DFT results

According to DFT-r2SCAN, an O atom (bonded to 3 Ga; 2.82 Å from the defect) at an O vacancy holding one H (charge -1; as H on metal; the missing O was bonded to 2 Ga and 1 Zn; nearest metals Ga at 1.6 Å, Zn at 2.0 Å, Ga at 2.9 Å, Zn at 3.0 Å and Zn at 3.3 Å) in amorphous Ga-Zn oxide (Ga:Zn = 1:5) (remark: such values missed their lab check; a learned potential made the glass; metals trap two of the electrons, and in HSE06 such forms are almost never as stable as charge +1) has a quadrupole coupling C_Q of ¹⁷O of 5.79 MHz and a field-gradient asymmetry η of 0.43.
According to DFT-r2SCAN, an O atom (bonded to 3 In and 1 Ga at 1.98 to 2.14 Å) in amorphous ternary oxide containing indium and gallium in a mole ratio of 2 to 1 (sample 8, generated by quenching, no defect introduced) (remark: such values missed their lab check; a learned potential made the glass) has a quadrupole coupling C_Q of ¹⁷O of 1.77 MHz and a field-gradient asymmetry η of 0.55.